Task: estimate the LC-ωPBE-D3(BJ)/SMD//B3LYP-D4 with no outer waters and a literature proton hydration energy result for the aqueous half-reaction [Cu(C6H5N3)(H2O)5]²⁺ + e⁻ ⇌ [Cu(C6H5N3)(H2O)2]⁺ + 3 H2O (ligand, in any protonation state: benzotriazole) (remark: the same calculation in ωB97M-V/SMD missed its lab check; the method's mean absolute error on like measurements is 0.44 V; a structure keeps a stray imaginary mode).
Answer: standard reduction potential vs. SHE 0.98 V

Q: What does LC-ωPBE-D3(BJ)/SMD//B3LYP-D4 with no outer waters give for the aqueous half-reaction [CeO(H2O)6]²⁺ + H2O + H⁺ + e⁻ ⇌ [Ce(OH)(H2O)7]²⁺ (remark: the same calculation in ωB97M-V/SMD missed its lab check; the method's mean absolute error on like measurements is 0.44 V)?
A: The standard reduction potential vs. SHE is 1.56 V.

Task: estimate the r2SCAN-D4/SMD//B3LYP-D4 with 12 explicit outer waters result for the 2-electron reduction of aqueous [Pd(OH)5(H2O)]⁻ to [Pd(OH)3(H2O)]⁻ with uptake of 2 H⁺ and loss of 2 H2O (remark: the method's mean absolute error on like measurements is 0.30 V).
Answer: standard reduction potential vs. SHE 1.00 V

Task: estimate the ωB97M-V/C-PCM//B3LYP-D4 with no outer waters result for the aqueous half-reaction [MoF5(OH)]⁻ + H⁺ + e⁻ ⇌ [MoF5(H2O)]⁻ (remark: the same calculation in ωB97M-V/SMD missed its lab check).
Answer: standard reduction potential vs. SHE 0.56 V

Task: estimate the r2SCAN-D4/SMD//B3LYP-D4 with no outer waters and a literature proton hydration energy result for the aqueous half-reaction [Co(C4H4O6)(H2O)4]⁺ + e⁻ ⇌ [Co(C4H4O6)(H2O)3] + H2O (ligand, in any protonation state: L-tartrate) (remark: the same calculation in ωB97M-V/SMD missed its lab check; the method's mean absolute error on like measurements is 0.26 V).
Answer: standard reduction potential vs. SHE 0.95 V

Task: estimate the ωB97M-V/SMD//B3LYP-D4 with no outer waters result for the aqueous half-reaction [MoF2(OH)3(H2O)]⁻ + H⁺ + e⁻ ⇌ [MoF2(OH)2(H2O)2]⁻ (remark: this method missed its lab check; the method's mean absolute error on like measurements is 0.49 V).
Answer: standard reduction potential vs. SHE -0.45 V

Q: What does ωB97M-V/C-PCM//B3LYP-D4 with no outer waters and a literature proton hydration energy give for the aqueous half-reaction [MoOF2(OH)2]⁻ + H2O + e⁻ ⇌ [MoF2(OH)4]²⁻ (remark: the same calculation in ωB97M-V/SMD missed its lab check)?
A: The standard reduction potential vs. SHE is -1.25 V.

Q: What does r2SCAN-D4/SMD//B3LYP-D4 with no outer waters and a literature proton hydration energy give for the aqueous half-reaction [RuF3(H2O)3] + e⁻ ⇌ [RuF3(H2O)3]⁻ (remark: the same calculation in ωB97M-V/SMD missed its lab check; the method's mean absolute error on like measurements is 0.26 V)?
A: The standard reduction potential vs. SHE is -1.23 V.